First-principles data

one extra H2O molecule (intact or dissociated into two OH groups) in amorphous In-Ga-Zn-O (In:Ga:Zn = 1:3:6), at a site beside a void where it rests at charge 0 as two hydroxyls, with O bonded to Ga at 1.94 Å, Zn at 1.97 Å, Zn at 2.25 Å, and O bonded to Zn at 1.95 Å, Zn at 1.97 Å, Fermi level at the conduction band minimum, against water vapour by HISS (remark: a learned potential made the glass; not checked against measurements, and a related check on crystals missed; without dispersion; one site in one model) -> E_form, charge state 0 -0.65 eV
gaseous RuH3, name: ruthenium trihydride by r2SCAN-D4//ωB97X-D3(BJ) (remark: not checked against measurements) -> ionisation energy (vertical) 8.85 eV, IE_ad (rearranged cation structure) 7.98 eV, electron affinity (vertical) 0.91 eV
the aqueous cleavage of the Si-O bond of Si(CH3)(OH)2-OSiH3 (a cluster model of a low-k organosilicate) by F⁻, 3 further explicit waters, etchant at 1 mol/L, associative path by PBE0-D3(BJ)/SMD//B3LYP-D4 (remark: this method missed its lab check) -> largest free energy barrier at 25 °C measured from the reactants or any preceding minimum 66.6 kJ mol⁻¹, log10(k_Eyring/s⁻¹) per bond at 25 °C with 1 mol/L etchant 1.1
gas-phase reaction CoF2 + H2 → CoHF + HF by PBE0-D3(BJ) (remark: not checked against measurements) -> ΔH_rxn at 298 K 94.7 kJ mol⁻¹, ΔS_rxn at 298 K and 1 bar 25 J/(mol K)
gas-phase dissociation SiEt2Cl2⁺ → SiEt2Cl⁺ + Cl by ωB97M-V//ωB97X-D3(BJ) (remark: not checked against measurements) -> reaction energy for dissociation at 0 K 1.88 eV
Cu2O(100) with 5.6 bridging OH per nm² (a model of copper's native oxide), reaction O-H* + Hf(NMe2)4 → O-Hf(NMe2)3* + HNMe2 (Hf(NMe2)4 = tetrakis(dimethylamido)hafnium) at a full inhibitor layer of 3-hexyne (bound by hexyne + H* → C6H11*; 2.8 per nm²), less one molecule per cell,, 1.43 nm² cell by HSE06-D3(BJ)//r2SCAN+rVV10 (remark: not checked against measurements) -> energy of the transition state with respect to the separated reactants -0.24 eV, activation barrier relative to the adsorbed state 0.65 eV, reaction energy from the separated reactants to the adsorbed products -1.21 eV, reaction energy between isolated reactants and isolated products -1.00 eV
gaseous BiMe2(OH) by PBE0-D3(BJ) -> μ 2.22 D, highest occupied molecular orbital (HOMO) energy -6.88 eV, calculated ΔE_HOMO-LUMO 6.05 eV, ZPVE 221.3 kJ mol⁻¹, entropy at 298 K and standard pressure 374 J/(mol K), harmonic frequency of the strongest IR band 540 cm^-1
interface model of orthorhombic Hf0.5Zr0.5O2(100) on a-SiO2, mean line of the regular Hf atoms inside the orthorhombic Hf0.5Zr0.5O2 in a stack by r2SCAN ΔSCF on HSE06 geometries (remark: one small model of the interface; the alloy is an ordered stand-in) -> difference of the Hf 4f binding energy from that of gaseous HfF4 (the solid's counted from the valence band maximum of orthorhombic Hf0.5Zr0.5O2, and the gas's from the vacuum level) -10.88 eV
bare monoclinic HfO2(001), etch step *OH + *OH → *O + H2O(g) (H2O forming from OH and a neighbouring OH; once the site has reacted with 2 HBr), 1.06 nm² cell by transition-state theory on r2SCAN+rVV10 (remark: not checked against measurements; the initial surface may have a lower form; the products lie above the transition state; the surface is metastable, as it has a lower form) -> decimal logarithm of the rate constant for surmounting the barrier (s⁻¹) at T = 25 °C -9.4, decimal logarithm of the rate constant for surmounting the barrier (s⁻¹) at T = 250 °C 0.2, decimal logarithm of the rate constant for surmounting the barrier (s⁻¹) at T = 600 °C 5.3
splitting of adsorbed CH3Br into adsorbed CH3 and one bromine adatom on the nitrogen-terminated (10-11) plane of epsilon-phase TaN by optB88-vdW//rev-vdW-DF2 (remark: not checked against measurements) -> reaction energy with each species adsorbed separately -2.46 eV
α-cristobalite SiO2(101) with 4.9 Si-H per nm², etch step (*O)3SiH + HF(g) + HF(g) → (*O)2SiHF + *OH + HF(g) (HF breaking the Si-O back bond, with a second HF as the proton's relay), 1.63 nm² cell by r2SCAN+rVV10 -> Si-F distance at the transition state (a bond that the reaction forms) 1.94 Å, F-H distance at the transition state (a bond that the reaction forms) 1.11 Å, O-H distance at the transition state (a bond that the reaction forms) 1.10 Å, F-H distance at the transition state (a bond that the reaction breaks, shorter of two) 1.17 Å, F-H distance at the transition state (a bond that the reaction breaks, longer of two) 1.29 Å, silicon–oxygen separation in the transition state for the bond that breaks 1.77 Å
the gas-phase dissociative ionization e⁻ + SnH3(vinyl) → SnH3 + C2H3⁺ + 2 e⁻ by PBE0-D3(BJ)//ωB97X-D3(BJ) (remark: not checked against measurements) -> 0 K thermochemical limit for the reaction 11.82 eV
AlMe2Cl adsorbed on Pt(111), with a quarter layer of O in fcc hollows (2×2), coverage 0.94 per nm², intact by rev-vdW-DF2 (remark: not checked against measurements; counts from the monomer, though the vapour can be largely dimers; at best metastable, as a reacted form is lower in r2SCAN+rVV10) -> energy of adsorption, negative when adsorption is favorable -1.66 eV
bulk SiGe (F-43m) in which 3.7% of the silicon sites are occupied by antimony (impurity density 8.7×10²⁰ cm⁻³), ordered alloy, periodic array of neutral dopants, at the undoped r2SCAN lattice, no spin-orbit coupling by HSE06 on r2SCAN geometries (remark: this method missed its lab check) -> optical mass for the same number of electrons added to the frozen bands of the undoped host 0.368 m_e, unscreened plasma frequency ħω_p (rigid-band model of the undoped host, same electron density) 1.80 eV
interstitial O in amorphous In-Ga-Zn oxide (In:Ga:Zn = 4:2:3), at a site where it rests at charge 0 as a peroxide ion, with O bonded to Ga at 1.89 Å, Zn at 2.09 Å, and O bonded to Ga at 2.05 Å, Zn at 2.25 Å, In at 2.40 Å by DFT (r2SCAN) (remark: a learned potential made the glass; not checked against measurements, and a related check on crystals missed; a single hole may be bound too weakly; one site in one model) -> charge-state transition level (0/-1) under the CBM -0.09 eV, charge-state transition level (-1/-2) under the CBM 0.81 eV, charge-state transition level (0/-1) referenced to the VBM 1.22 eV, charge-state transition level (-1/-2) referenced to the VBM 0.32 eV
V3GeC in Cmcm, no. 63, r2SCAN structure, axes a < c < b by DFT (r2SCAN) -> ρλ along the a axis at constant λ 22.4 ×10⁻¹⁶ Ω m², (ρ₀λ)_b, constant mean free path 19.8 ×10⁻¹⁶ Ω m², ρλ along the c axis at constant λ 9.71 ×10⁻¹⁶ Ω m², constant-mean-free-path ρλ (harmonic mean over the three principal axes) 15.1 ×10⁻¹⁶ Ω m²